When the etch step (*O)3Si(OH) + HCl(g) → (*O)2SiCl(OH) + *OH (HCl breaking the Si-O back bond) on α-quartz SiO2(10-10) with 7.6 vicinal silanols per nm² (1.31 nm² surface cell) is calculated with HSE06-D3(BJ)//r2SCAN+rVV10 with a ωB97M-V cluster correction (remark: not checked against measurements), the adsorption energy of the pre-reaction complex (negative if exothermic) is -0.40 eV and the product energy minus the sum of the isolated reactant energies is 1.08 eV.
When the reaction AlCl3 → AlCl2* + Cl* (dissociative adsorption) on unpassivated Si(100) with a p(2×2) buckled-dimer reconstruction (1.18 nm² supercell) is calculated with RPBE//r2SCAN+rVV10 (remark: not checked against measurements), the energy of adsorption of the unreacted species (exothermic taken as negative) is -1.37 eV, the E_rxn of the product vs. separated reactants is -1.18 eV and the reaction energy from the separated reactants to the product, at the best site found is -1.37 eV.
When the reaction O-H* + Ta(NtBu)(NEt2)3 → O-Ta(NtBu)(NEt2)2* + HNEt2 (first ligand exchange) on m-HfO2(001) surface hydroxylated with 7.6 bridge-bonded OH per nm² (1.06 nm² surface cell) is calculated with ωB97M-V//r2SCAN+rVV10 (remark: not checked against measurements), the precursor-state adsorption energy before reaction (negative = bound) is -1.81 eV, the E(separated products) − E(separated reactants) is -0.82 eV, the energy of the separated products relative to the separated reactants, at the best site found is -2.90 eV, the reaction energy ΔE, separated reactants → adsorbed products (before desorption) is -2.12 eV and the desorption energy of the gaseous product is 1.30 eV.
We ran RPBE//r2SCAN+rVV10 on the etch step (*Ge)2(*GeH)Ge(OH) + H2O(g) → (*Ge)2Ge(OH)2 + *GeH2 (H2O breaking the Ge-Ge dimer bond) on germanium (100) surface in the 2×1 reconstruction with one hydrogen atom at each end of every dimer (1.28 nm² surface cell) (remark: not checked against measurements) and found that its adsorption energy of the pre-reaction complex (negative if exothermic) is -0.07 eV and its product energy minus the sum of the isolated reactant energies is 0.33 eV.
We ran HSE06-D3(BJ)//r2SCAN+rVV10 on the reaction OH* + phenol → OPh* + H2O (surface group's replacement) on hydroxylated β-Ga2O3(010), with 5.8 terminal OH and 5.8 bridging OH per nm² (1.37 nm² cell) (remark: not checked against measurements) and found that its precursor-state adsorption energy before reaction (negative = bound) is -1.03 eV, its E(separated products) − E(separated reactants) is -0.27 eV, its energy of the separated products relative to the separated reactants, at the best site found is -0.43 eV, its reaction energy ΔE, separated reactants → adsorbed products (before desorption) is -0.65 eV and its desorption energy of the gaseous product is 0.38 eV.
When the etch step (*N)2(*NH)Si(CF3) + HCl(g) → (*N)2(*NH)SiCl + CHF3(g) (HCl replacing CF3) on β-Si3N4(0001) with 6.0 NH2 and 6.0 NH per nm² (1.50 nm² cell) is calculated with HSE06-D3(BJ)//r2SCAN+rVV10 with a ωB97M-V cluster correction (remark: not checked against measurements; a proton is already shared or passed in the adsorbed state), the adsorption energy of the pre-reaction complex (negative if exothermic) is -0.99 eV.
We ran RPBE//r2SCAN+rVV10 on the etch step CH2F2(g) → CH2F (on 1 O and 1 Sn) + F (on 1 Sn) (CH2F2 breaking its C-F bond) on clean rutile SnO2(110) surface (1.29 nm² surface cell) (remark: not checked against measurements; sensitive to the slab's thickness) and found that its adsorption energy of the pre-reaction complex (negative if exothermic) is -0.02 eV and its product energy minus the sum of the isolated reactant energies is -1.19 eV.
We ran RPBE//r2SCAN+rVV10 on the ligand transfer F* + BF2Cl → Cl* + BF3, which hands Cl to a top La atom (originally bonded to 9 F) on (0001) facet of LaF3 (1.33 nm² surface cell) (remark: not checked against measurements) and found that its adsorption energy of the unreacted molecule (negative = exothermic) is -0.32 eV, its energy of reaction between the separated reactants and the separated products is -0.49 eV, its reaction energy before product desorption, relative to the separated reactants is -0.38 eV and its product desorption energy is -0.11 eV.